compound; case; theory; remark; result
bare Cu(111); "reaction tBuCOOH → C5H9O2* + H* (by C-H scission; tBuCOOH = pivalic acid), 0.88 nm² cell"; optB88-vdW//r2SCAN+rVV10; not checked against measurements; reaction energy before product desorption, relative to the separated reactants, with the surface annealed 0.41 eV
amorphous Al2O3 with 7.2 OH/nm²; "reaction O-[C4H12NSi]* + Mo(NMe2)4 → O-Mo(NMe2)3* + [C4H12NSi]NMe2 (Mo(NMe2)4 = tetrakis(dimethylamido)molybdenum) at a full inhibitor layer of bis(dimethylamino)dimethylsilane (bound by SiMe2(NMe2)2 + H* → SiC4H12N* + C2H7N; 1.8 per nm²), less one molecule per cell,, simulation cell cross-section 1.11 nm²"; r2SCAN+rVV10; "not checked against measurements; one patch of a glass that a learned potential made; the slab has a lower form"; "reaction energy to the adsorbed products, relative to the separated reactants 0.71 eV; E(separated products) − E(separated reactants) 0.62 eV"
elementary step acac* + H2O* -> Hacac* + OH* on the Ru(10-11) surface; Hacac: acetylacetone (enol), acac: acetylacetonate; RPBE//rev-vdW-DF2; not checked against measurements; Δ_rE for separately adsorbed species 0.20 eV
*SiF2I2 → *SiF2I + *I on C54-TiSi2(111) (Si-terminated); -; optB88-vdW//rev-vdW-DF2; not checked against measurements; Δ_rE for separately adsorbed species -1.00 eV
IrCl(CO)3* → IrCl(CO)2* + CO* step on the Si-terminated IrSi(011) surface, indexed with b < a < c; -; RPBE//rev-vdW-DF2; this method puts whole depositions too far uphill; Δ_rE for separately adsorbed species -0.65 eV
reaction Ni(Me-amd)* + H* → Ni* + HMe-amd* on Ni-terminated δ-Ni2Si(100) (axes b < a < c); HMe-amd: N,N'-dimethylacetamidine, Me-amd: N,N'-dimethylacetamidinate; optB88-vdW//rev-vdW-DF2; this method puts whole depositions too far uphill; Δ_rE for separately adsorbed species -0.04 eV
bare Si0.5Ge0.5(100) in the p(2×2) buckled-dimer reconstruction; reaction PCl3 → PCl2* + Cl*, simulation cell cross-section 1.22 nm²; HSE06-D3(BJ)//r2SCAN+rVV10; "not checked against measurements; one random arrangement of the alloy"; reaction energy to the adsorbed products, relative to the separated reactants -3.05 eV
the reaction CHNC(CH3)NC* + O* → CNC(CH3)NC* + OH* on Co(0001); -; RPBE//rev-vdW-DF2; not checked against measurements; Δ_rE for separately adsorbed species -0.46 eV
clean Si(001)-(2×1) under −3.0% biaxial strain; reaction Al (adatom) + Si (top layer) → Al (top layer) + Si (adatom) (an adatom's exchange into the top layer), periodic surface cell, 2.22 nm²; r2SCAN+rVV10; not checked against measurements; reaction energy (negative = exothermic) 0.27 eV
clean TiN(100); "reaction [C6H6N]* + MoOF4 → F* + [C6H6N]MoOF3* at a full inhibitor layer of aniline (bound by aniline → C6H6N* + ½ H2; 4.5 per nm²), simulation cell cross-section 1.78 nm²"; rev-vdW-DF2//r2SCAN+rVV10; "not checked against measurements; in the adsorbed product the ligand only bridges to the surface; other bonds change too"; reaction energy to the adsorbed products, relative to the separated reactants -1.41 eV
β-Si3N4(0001) with surface group densities of 6.0 nm⁻² (OH) and 6.0 nm⁻² (NH); reaction OH* + aniline → NHPh* + H2O, simulation cell cross-section 1.50 nm²; HSE06-D3(BJ)//r2SCAN+rVV10; "not checked against measurements; the slab has a lower form"; "reaction energy to the adsorbed products, relative to the separated reactants 0.24 eV; E(separated products) − E(separated reactants) 0.70 eV; reaction energy from the separated reactants to the separated products, with the surface annealed 0.28 eV; energy of desorption of the volatile product 0.46 eV"
the reaction MoH(Cp)* → Mo(Cp)* + H* on Mo(321); -; optB88-vdW//rev-vdW-DF2; this method puts whole depositions too far uphill; Δ_rE for separately adsorbed species -0.09 eV
CH3C(ads) → CH2C(ads) + H(ads) on Si-terminated CoSi2(111); -; rev-vdW-DF2; not checked against measurements; Δ_rE for separately adsorbed species 0.05 eV
the reaction SiBr* → Br* + Si* on Si-terminated NbSi2(10-12); -; RPBE//rev-vdW-DF2; not checked against measurements; Δ_rE for separately adsorbed species -0.07 eV
amorphous La2Si2O7; reaction La-O + HF → La-F + H-O of one molecule with one La-O bond, at one 2.38 Å bond picked for a low transition state, with the attacked La bonded to 6 O, and the leaving O to 1 Si and 2 La at angles of 105° and 138° to the bond; rev-vdW-DF2 on r2SCAN+rVV10 geometries; "the same calculation in r2SCAN+rVV10 missed its lab check on reaction energies; a learned potential made the glass; other bonds change too; the search is unsure in glasses with a metal; the molecule falls apart with no barrier; the attacked bond doesn't fully break"; net reaction energy E_rxn (reference: molecule in vacuum and empty glass matrix, negative values favorable) -1.69 eV
Ir(CO)2* → Ir(CO)* + CO* on Ir(211); -; optB88-vdW//rev-vdW-DF2; this method puts whole depositions too far uphill; Δ_rE for separately adsorbed species -0.35 eV
bare W(110); reaction Ru(chd)(CO)3 → Ru(chd)(CO)2* + CO* (Ru(chd)(CO)3 = tricarbonyl(1,3-cyclohexadiene)ruthenium), 1.13 nm² cell; RPBE//r2SCAN+rVV10; not checked against measurements; reaction energy to the adsorbed products, relative to the separated reactants -2.59 eV
amorphous SiO2 with 4.1 OH/nm²; reaction O-H* + Si(NCO)4 → O-Si(NCO)3* + HNCO, simulation cell cross-section 1.45 nm²; rev-vdW-DF2//r2SCAN+rVV10; "not checked against measurements; one patch of a glass that a learned potential made; the slab has a lower form"; "reaction energy to the adsorbed products, relative to the separated reactants -0.91 eV; E(separated products) − E(separated reactants) -0.39 eV; energy of desorption of the volatile product 0.52 eV"
amorphous SiOₓ with x = 1.75 (modelled as Si40O70); reaction Si-O + NH3 → Si-NH2 + H-O of one molecule with one Si-O bond, mean over 3 typical bonds; rev-vdW-DF2 on r2SCAN+rVV10 geometries; "the same calculation in r2SCAN+rVV10 missed its lab check on reaction energies; the glass is a bond-switching model; at some sites the attacked bond doesn't fully break"; net reaction energy E_rxn (reference: molecule in vacuum and empty glass matrix, negative values favorable) 1.15 eV
hydroxylated m-HfO2(001) with 7.6 bridging OH groups per nm²; reaction O-H* + TaCl5 → O-TaCl4* + HCl (first ligand exchange), periodic surface cell, 1.06 nm²; ωB97M-V//r2SCAN+rVV10; "not checked against measurements; other bonds change too"; "E(separated products) − E(separated reactants) -2.11 eV; E_rxn with the gaseous product still adsorbed, relative to the separated reactants -2.66 eV; energy required to desorb the gaseous product 0.55 eV"
elementary step CH3CCH* → CH3CC* + H* on the Al-terminated (110) surface of γ-TiAl; -; rev-vdW-DF2; not checked against measurements; Δ_rE for separately adsorbed species -0.33 eV
Si(100)-(2×1), with one H on each dimer atom; etch step (*Si)2(*SiH)SiH + Br2(g) → (*Si)2(*SiH)SiBr + HBr(g) (Br2 replacing H), 1.18 nm² cell; HSE06-D3(BJ)//r2SCAN+rVV10; "not checked against measurements; other bonds change too"; "energy of reaction between the separated reactants and the separated products -2.02 eV; energy change from the separated reactants to the products as adsorbed, desorption not included -2.28 eV; E_des(product) 0.26 eV"
AlN(0001), with NH2 on three in four of the top Al atoms and NH3 on the rest, carrying the product of N-H* + RuO4 → N-RuO3(OH)*; reaction RuO3(OH)* + H2 → RuHO2(OH)2*, simulation cell cross-section 1.00 nm²; rev-vdW-DF2//r2SCAN+rVV10; "not checked against measurements; other bonds change too; the polar slab has an unscreened field; the reference surface relaxed to a lower form; the surface rearranged as it relaxed"; reaction energy to the adsorbed products, relative to the separated reactants 0.59 eV
Mo(NH)Cl3* → MoNCl3* + H* on the Mo/N-terminated β-Mo2N(001) surface; -; rev-vdW-DF2; "this method puts whole depositions too far uphill; the program warned about an electronic state"; Δ_rE for separately adsorbed species -0.09 eV
SiClCH3(ads) → SiCH3(ads) + Cl(ads) on Si-terminated Mo3Si(110); -; r2SCAN+rVV10//rev-vdW-DF2; not checked against measurements; Δ_rE for separately adsorbed species -0.03 eV
TaNI_ad → TaI_ad + N_ad on TaN(10-11) (ε phase, N termination); -; RPBE//rev-vdW-DF2; this method puts whole depositions too far uphill; Δ_rE for separately adsorbed species 0.86 eV
C2H4(a) → CH2CH(a) + H(a) on Al3Sc(111)-Al/Sc; -; optB88-vdW//rev-vdW-DF2; not checked against measurements; Δ_rE for separately adsorbed species 0.18 eV
amorphous RuO2 film on Ru(0001) bearing 3.8 OH/nm² (model of the native oxide on Ru); reaction O-H* + WF6 → O-WF5* + HF, simulation cell cross-section 1.57 nm²; r2SCAN+rVV10; "not checked against measurements; one patch of a glass that a learned potential made; other bonds change too"; "reaction energy to the adsorbed products, relative to the separated reactants -0.35 eV; E(separated products) − E(separated reactants) -0.16 eV; energy of desorption of the volatile product 0.20 eV"
SiH3F(ads) → SiH3(ads) + F(ads) on Si-terminated TaSi2(10-12); -; rev-vdW-DF2; not checked against measurements; Δ_rE for separately adsorbed species -0.01 eV
the reaction Rh(CH2CHCH2)(CO)* → Rh(CO)* + CH2CHCH2* on Si-terminated MnP-type RhSi(011) (axes b < a < c); -; optB88-vdW//rev-vdW-DF2; this method puts whole depositions too far uphill; Δ_rE for separately adsorbed species 0.31 eV
amorphous MoO3 with 4.1 OH per nm² (a model of molybdenum's native oxide); "reaction O-[C6H11]* + MoCl5 → O-MoCl4* + [C6H11]Cl at a full inhibitor layer of 3-hexyne (bound by hexyne + H* → C6H11*; 2.7 per nm²), less one molecule per cell,, 1.46 nm² cell"; rev-vdW-DF2//r2SCAN+rVV10; "not checked against measurements; a structure isn't fully relaxed; one patch of a glass that a learned potential made"; reaction energy to the adsorbed products, relative to the separated reactants 0.25 eV
Al(C2H5)I2(ads) → Al(C2H5)I(ads) + I(ads) on Al-terminated Al3Ti(110); -; RPBE//rev-vdW-DF2; this method puts whole depositions too far uphill; Δ_rE for separately adsorbed species -0.12 eV